clean Cu(111) surface, N atom (bonded to H and 2 C) of intact adsorbed imidazole, coverage 1.14 × 10¹⁴ cm⁻² by r2SCAN on r2SCAN+rVV10 geometries (remark: the hole is probably overscreened in this small cell; a charge-transfer final state, so the main line may lie higher) => Bader atomic charge q(N) in the core-hole final state, hole charge counted -1.24 e, extra electrons in the adsorbate's Bader volumes with the core hole relative to the ground state (overestimate of charge transfer) 0.73
amorphous SiO2 with 4.1 OH per nm², carrying the product of O-H* + MoCp2H2 → O-MoH(C5H5)2* + H2, reaction MoH(C5H5)2* + H2 → MoH2(C5H5)2* + H* (with that H on an atom that held the fragment), 1.45 nm² surface unit cell by ωB97M-V//r2SCAN+rVV10 (remark: not checked against measurements; a product has no bond to the surface, and might desorb; one patch of a glass that a learned potential made; other bonds change too; the precursor's own reaction is doubtful; the slab has a lower form) => reaction energy before product desorption, relative to the separated reactants -0.30 eV
the reaction cyclo[CH2CH2CH2CH2CH2CH]* → cyclo[CH2CH2CH2CH2CHCH]* + H* on Si-terminated C49-TiSi2(021) (axes a < c < b) by rev-vdW-DF2 (remark: this method missed its lab check) => activation barrier relative to the adsorbed reactant 1.35 eV
monoclinic HfO2, nearest-neighbor F_O–H_i pair, charge 0, at a 3-fold site of O, C1 symmetry, atom: the defect's H, with 3 Hf, 1 F and 3 O as neighbours by DFT (r2SCAN) => on-site IFC along the stiffest principal axis (rest of the lattice fixed) 7.52 eV/Å², self-force constant along the middle principal axis with the rest of the lattice frozen 6.88 eV/Å², smallest eigenvalue of the on-site force-constant matrix with all other atoms held fixed 3.21 eV/Å², harmonic zero-point energy difference (H minus D) 66 meV
elementary step CH3CCHC(CH3)O* → CH3CCHCCH3* + O* at the Al/Ir-terminated (110) surface of IrAl by harmonic transition-state theory on optB88-vdW//rev-vdW-DF2 (remark: the same calculation in rev-vdW-DF2 missed its lab check on barriers) => log10 kf(200 °C) in s⁻¹ 8.5, log10 kf(300 °C) in s⁻¹ 9.3, log10 kf(400 °C) in s⁻¹ 9.8, log10 of the backward rate constant in site⁻¹ s⁻¹ at 300 °C and unit coverages 2.9
wurtzite ZnO [P6_3mc], Ni_Zn center, most favourable atomic arrangement for each defect charge by DFT (r2SCAN) (remark: not checked against measurements) => (0/1+) level relative to the valence band maximum 0.56 eV, dε(+1/0)/dP, referenced to the VBM -5 meV/GPa, pressure coefficient of EC − ε(+1/0) 16 meV/GPa [measured: ZnO (P63mc): defect level below the conduction band = 0.036 eV (single crystal, for Ni, donor, Ni 7.0e17 cm-3, Hall effect vs temperature)]
N on O's site in amorphous InGaZnO4, at an O site originally bonded to Ga at 1.82 Å, In at 2.10 Å, In at 2.11 Å, Fermi level at the conduction band minimum, against ½N2 and ½O2 by DFT (r2SCAN) (remark: a learned potential made the glass; not checked against measurements, and a related check on crystals missed; one site in one model) => formation energy in charge state +1 5.67 eV
interstitial F in amorphous In-Zn-O with an In/Zn atomic ratio of 2/1, site occupied as fluoride at defect charge -1, F shared by two In cations 2.17 and 2.24 Å away, electron chemical potential at the CBM, ½F2 reference state by DD-PBE0 (remark: a learned potential made the glass; not checked against measurements; one site in one model) => formation energy in charge state -1 -2.66 eV
CF2 on TiN(111) covered by a full layer of O at the positions the next N atoms would take, non-dissociative adsorption, θ = 1.08 nm⁻² by r2SCAN+rVV10 (remark: not checked against measurements; an idealized termination) => adsorption energy E_ads (negative = exothermic) -0.83 eV
N2 O1 Si2 [Cmc2_1], Ge_Si center, charge -1, spin 1/2, about C1 symmetry, nucleus: Si with 1 O at 1.64 Å and 3 N at 1.67 to 1.73 Å, 3.01 Å from the atom with the most spin by DD-PBE0 on HSE06 geometries (remark: this charge is never the stable one) => spin-up minus spin-down electron count in the atom's Voronoi cell 0.008 electrons
amorphous In2O3, O vacancy holding one H (charge 0; as H on metal; the missing O was bonded to 3 In; nearest metals In at 2.1 Å, In at 2.5 Å, In at 2.5 Å, In at 3.3 Å and In at 3.6 Å) by DFT (r2SCAN) (remark: not checked against measurements; a learned potential made the glass; it may ionize in a larger cell; this form is never the stable one in HSE06) => rms EPR linewidth ΔB_rms (whole pattern, In, Ga and H hyperfine structure) 514.9 mT, standard deviation of the complete electron paramagnetic resonance line shape from hyperfine coupling to all indium, gallium and hydrogen nuclei but the single largest contributor 46.9 mT, spin participation number divided by the number of atoms in the cell (N ≈ 180) 0.034
P4mm PbTiO3(001) slab between two SrO-terminated SrRuO3(001) electrodes held at the same potential, 17 cation planes thick, ending in TiO2, cubic perovskite SrRuO3 strained to fit the film, abrupt single-domain model, with Zr in place of all the outermost cations at its top interface by PBEsol on r2SCAN+rVV10 geometries (remark: not checked against measurements; sensitive to spin; a band edge is near the Fermi level in r2SCAN+rVV10, so carriers may spill into the film; carriers spilled into the film in r2SCAN+rVV10, so barriers and fields reflect a pinned band edge, not the interface) => average electron barrier of the two contacts, poled up minus poled down 0.49 eV
reaction Ni(OAc)(g) + e⁻ → Ni⁻(g) + OAc(g) by CCSD(T)//ωB97X-D3(BJ) (remark: not checked against measurements) => thermochemical threshold at 0 K 3.10 eV
rearranged form of fluorinated monoclinic ZrO2(-111), with F, after adsorbing 3.0 HF per nm², removal of one surface atom as H2O(g), 1.33 nm² cell by r2SCAN+rVV10 (remark: not checked against measurements; a rebuilt layer, which a real surface needn't reach; an upper bound) => ΔE_rem (minimum over sites found, any ligands supplied by the surface) 1.53 eV
amorphous Si3N4 with 4.3 NH2 and 4.3 NH per nm², 1,3-dimethylimidazol-2-ylidene adsorbed, 1.16 nm² cell, gas at 10 Pa by transition-state theory on rev-vdW-DF2//r2SCAN+rVV10 (remark: not checked against measurements; one patch of a glass that a learned potential made; the slab has a lower form) => log10 θeq of the intact molecule at 250 °C, neglecting reactions -4.5
MoOI on Si-terminated tetragonal MoSi2(112) by rev-vdW-DF2 => ΔZPE of adsorption 0.05 eV, net Bader charge of the adsorbate -0.92 e, ΔΦ upon adsorption (1 adsorbate per 1.24 nm²) 0.34 eV, highest adsorbate normal-mode frequency (harmonic approximation) 601 1/cm
Ir [Fm-3m], free-standing 0.41 nm thick (110) film, 3 atomic layers by DFT (r2SCAN) => g(EF), electronic density of states per atom at the Fermi level 1.63 states/(eV atom)
Ru(cyclo[C(CH2CH2)CHCHCHCHCH]) adsorbed on Ru(10-15) by RPBE//rev-vdW-DF2 (remark: the same calculation in rev-vdW-DF2 missed its lab check) => formation energy referenced to solid Ru and gas-phase CH4 and H2 8.10 eV
surface reaction CHCHCHCHCH* + O* ⟶ CHCHCCHCH* + OH* on the Mo(110) slab by harmonic transition-state theory on r2SCAN+rVV10//rev-vdW-DF2 (remark: the same calculation in rev-vdW-DF2 missed its lab check on barriers) => log10 k_fwd (s⁻¹ per site, unit coverages) at 200 °C -0.6, log10 k_fwd (s⁻¹ per site, unit coverages) at 300 °C 1.8, log10 k_fwd (s⁻¹ per site, unit coverages) at 400 °C 3.5, log10 of the backward rate constant in site⁻¹ s⁻¹ at 300 °C and unit coverages 6.6
ZB GaAs, nearest-neighbor B_Ga–V_Ga pair, charge -3, Cs symmetry, local vibrational mode: the 3rd highest of 3 by RPBE at r2SCAN's lattice => harmonic vibrational frequency (64-site supercell, single k-point) 459 1/cm
Si3 W5 [I4/mcm], off-stoichiometric, +0.2 at.% Si by r2SCAN + transition-state theory with r2SCAN vibrations (remark: this method missed its lab check on diffusion in compounds; leaves out a mechanism that could be faster; a lower path may exist) => Ea of the formula-unit net-transport diffusivity (not tracer) at 300 °C, ⊥ c 4.86 eV, common logarithm of the basal-plane net-transport diffusivity (not the tracer value) of whole formula units in cm²/s at 100 °C -67.8, common logarithm of the basal-plane net-transport diffusivity (not the tracer value) of whole formula units in cm²/s at 300 °C -44.8, common logarithm of the basal-plane net-transport diffusivity (not the tracer value) of whole formula units in cm²/s at 400 °C -38.5, D0 for net transport of whole formula units (not tracer), ⟂ c 0.008 cm²/s, diffusional activation volume, net transport of stoichiometric formula units rather than tracer, in-plane (basal) -0.70 atomic volumes
three-coordinated Si dangling-bond site (all three neighbours O) near the interface of SiO2 on a Si(001) substrate, interface model 4, 3.3 Å deep in a-SiO2, measured from interface 1 by hybrid DFT (HSE06) (remark: one site in one model; its depth differs with its charge; this method missed its lab check; includes rebonding) => configuration-coordinate difference ΔQ between the +1 and 0 charge states 9.1 amu^½ Å
wurtzite GaN doped with 8.33% Y on the cation sites, (0001) film, εxx = εyy = -1%, single SQS cell (Ga44Y4N48) by DFT-PBEsol (remark: not checked against measurements) => √(C33^D/ρ) 7.47 km s⁻¹
gaseous SeS, name: selenium monosulfide by ωB97M-V//ωB97X-D3(BJ) => Se 4p component of the MO hosting the attached electron after geometry relaxation of the anion 53 %, S 3p component of the MO hosting the attached electron after geometry relaxation of the anion 45 %, r_rms of the extra electron's orbital in the relaxed anion 1.9 Å
Co2 Si2 Zr1 [I4/mmm], J ⟂ [010] within the (101) surface plane, single crystal, Fuchs-Sondheimer-type diffuse surfaces with p = 0 by r2SCAN + a Boltzmann size-effect model (remark: not checked against measurements; its bulk resistivity comes from a calculation that missed its lab check) => resistivity at 295 K for a film thickness of 5 nm 17.0 uOhm cm, resistivity at 295 K for a film thickness of 10 nm 12.9 uOhm cm, resistivity at 295 K for a film thickness of 20 nm 10.8 uOhm cm
4H-SiC [P63mc], interstitial Mo, net spin 1 μB at charge +1 and 0 μB at charge 0 by DD-r2SCAN (remark: such values missed their lab check) => vertical optical emission energy, conduction band to defect, charge +1 before capture 1.03 eV, vertical electron photoionization energy of the defect in charge state 0 1.83 eV, vertical emission energy for radiative capture of a hole by the defect in charge state 0 1.67 eV, Franck-Condon photoionization energy for hole release from charge +1 2.47 eV
splitting of Ta(CH3)3Cl* into Ta(CH3)2Cl* and CH3* on the Al3Ta(110) surface with aluminum as the outermost layer by r2SCAN+rVV10//rev-vdW-DF2 (remark: this method puts whole depositions too far uphill) => reaction energy E_rxn, non-interacting separate adsorbates 0.29 eV
bare Au(111) surface, ordered monolayer of the thiol C6HF5S (R-SH → RS* + ½ H2, R = pentafluorophenyl), packing density 3.43 molecules/nm², 2 per supercell by rev-vdW-DF2 (remark: this kind of calculation missed its lab check; without the metal adatoms that real thiolates bind; such tilts were far too large; without the herringbone reconstruction) => tail tilt ⟨θ⟩ from the surface normal 40 degrees
am-Al2O3 with a surface F concentration of 7.2 at./nm², P atom (bonded to 3 H, and to Al of the surface) of intact adsorbed PH3, coverage 0.90 × 10¹⁴ cm⁻² by PBEsol ΔSCF on r2SCAN+rVV10 geometries (remark: not checked against measurements; one small patch, and a learned potential made the glass; the surface is metastable, as it has a lower form) => XPS chemical shift of P 2p3/2 vs. P bonded to 3 H in PH3(g) 1.28 eV
interstitial O in amorphous Ga-Zn-O with an Ga/Zn atomic ratio of 1/5, charge -2, as an oxide ion, with O bonded to Zn at 1.92 Å, Ga at 1.94 Å, Zn at 2.02 Å, Zn at 2.05 Å by DFT (r2SCAN) (remark: a learned potential made the glass) => wavenumber of the highest harmonic normal mode of the defect in a frozen host 528 1/cm, net atomic charge of that O from Bader analysis -1.29 e
gas-phase dissociative electron attachment e⁻ + SiCl2(OtBu) → SiCl(OtBu)⁻ + Cl by ωB97M-V//ωB97X-D3(BJ) (remark: not checked against measurements) => thermochemical threshold at 0 K 2.31 eV
a-GaF3, reaction Ga(acac)2* + F* + Hacac(g) → Ga(acac)3* + HF(g) at a top Ga atom (originally bonded to 5 F), surface unit cell of 1.39 nm² by r2SCAN+rVV10 (remark: not checked against measurements; a state may be metastable; crowded by its periodic images; one site of one small amorphous model) => ligand uptake energy (negative = exothermic) 0.21 eV